Compound	Case	Theory	Remark	Result
ZnO:Ge (P63mc, [Ge] = 1.2×10²¹ cm⁻³, 2.78% of Zn sites)	periodic array of neutral dopants, at the undoped r2SCAN lattice, site symmetry 3m, no spin-orbit coupling	HSE06 on r²SCAN geometries	not checked against measurements; another form is close in energy, and other methods may prefer it; the Fermi level is uncertain	Fermi level above the conduction band edge 1.752 eV
Sn-doped BAs (F-43m, 3.12% of B sites substituted, 1.1×10²¹ cm⁻³)	periodic array of neutral dopants, at the undoped r2SCAN lattice, no spin-orbit coupling	TASK on r²SCAN geometries	not checked against measurements	Fermi level above the conduction band edge (undoped host with as many electrons in jellium) 0.313 eV
monoclinic β polymorph of Ga2O3 (C2/m) with Ga-site Re doping (site fraction 8.33%, dopant density 3.2×10²¹/cm³)	periodic array of neutral dopants, site beside 6 O, at the undoped r2SCAN lattice, no spin-orbit coupling	LAK on r²SCAN geometries	not checked against measurements; dopant states pin the Fermi level, so the carrier count is an estimate	Fermi level above the conduction band edge (undoped host with as many electrons in rigid bands) 0.551 eV; density of states at the Fermi level (undoped host with as many electrons in rigid bands) 9.8e+20 per eV per cm³
silicon-doped GaAlAs2 (P-4m2) containing 3.4×10²⁰ cm⁻³ of substitutional Si_Al (3.12% of that sublattice)	ordered alloy, periodic array of neutral dopants, at the undoped r2SCAN lattice, no spin-orbit coupling	TASK on r²SCAN geometries	not checked against measurements; the sampled k-points may miss some valleys	Fermi level above the conduction band edge (undoped host with as many electrons in jellium) 0.367 eV
ZnO:Br (P6₃mc) with [Br] = 5.9×10²⁰ cm⁻³ (1.39% of O sites)	periodic array of neutral dopants, at the undoped r2SCAN lattice, no spin-orbit coupling	LAK on r²SCAN geometries	not checked against measurements	Fermi level above the conduction band edge (undoped host with as many electrons in jellium) 0.836 eV
InAs (F-43m) with Pb on 1.56% of the In sites (2.8×10²⁰ cm⁻³)	periodic array of neutral dopants, at the undoped r2SCAN+rVV10 lattice, no spin-orbit coupling	LAK on r²SCAN geometries	not checked against measurements; dopant states pin the Fermi level, so the carrier count is an estimate	Fermi level above the conduction band edge (undoped host with as many electrons in rigid bands) 0.566 eV; density of states at the Fermi level (undoped host with as many electrons in rigid bands) 1.9e+20 per eV per cm³
InGaZnO4 (R3m) with B on 25% of the Zn sites (3.1×10²¹ cm⁻³)	crystal with Ga and Zn in separate layers, periodic array of neutral dopants, at the undoped r2SCAN lattice, site symmetry m, no spin-orbit coupling	HSE06 on r²SCAN geometries	not checked against measurements; the host is distorted throughout the cell; another form is close in energy, and other methods may prefer it	Fermi level above the conduction band edge (undoped host with as many electrons in rigid bands) 2.006 eV; density of states at the Fermi level (undoped host with as many electrons in rigid bands) 3.2e+21 per eV per cm³
wurtzite CdS (P63mc) with Al on 6.25% of the Cd sites (1.2×10²¹ cm⁻³)	periodic array of neutral dopants, at the undoped r2SCAN+rVV10 lattice, no spin-orbit coupling	TASK on r²SCAN geometries	not checked against measurements	Fermi level above the conduction band edge (undoped host with as many electrons in rigid bands) 1.203 eV; density of states at the Fermi level (undoped host with as many electrons in rigid bands) 2.4e+21 per eV per cm³
rutile GeO2 (P42/mnm) with Ta/(Ta+Ge) = 4.17% (1.5×10²¹ cm⁻³)	periodic array of neutral dopants, at the undoped r2SCAN lattice, no spin-orbit coupling	r²SCAN	not checked against measurements; dopant states pin the Fermi level, so the carrier count is an estimate	Fermi level above the conduction band edge (undoped host with as many electrons in rigid bands) 0.377 eV; density of states at the Fermi level (undoped host with as many electrons in rigid bands) 7.2e+20 per eV per cm³
antimony-doped Si3Ge (P-4m2) containing 3.8×10²⁰ cm⁻³ of substitutional Sb_Si (1.04% of that sublattice)	ordered alloy, periodic array of neutral dopants, site beside 2 Si and 2 Ge, at the undoped r2SCAN lattice, site symmetry mm2, no spin-orbit coupling	r²SCAN	not checked against measurements; another form is close in energy, and other methods may prefer it; the sampled k-points may miss some valleys	Fermi level above the conduction band edge 0.298 eV
MgZnO2 in space group Pmc2₁ doped to 1.3×10²¹ cm⁻³ with In on the Mg sublattice (6.25% of sites)	ordered alloy, periodic array of neutral dopants, at the undoped r2SCAN lattice, no spin-orbit coupling	LAK on r²SCAN geometries	not checked against measurements	Fermi level above the conduction band edge (undoped host with as many electrons in rigid bands) 1.084 eV; density of states at the Fermi level (undoped host with as many electrons in rigid bands) 2.3e+21 per eV per cm³
Cl_O-doped TiO2 anatase (I41/amd) at 0.781% O-site occupancy (4.6×10^20 cm^-3)	periodic array of neutral dopants, at the undoped r2SCAN lattice, site symmetry m, no spin-orbit coupling	TASK on r²SCAN geometries	not checked against measurements; another form is close in energy, and other methods may prefer it	Fermi level above the conduction band edge (undoped host with as many electrons in jellium) 0.201 eV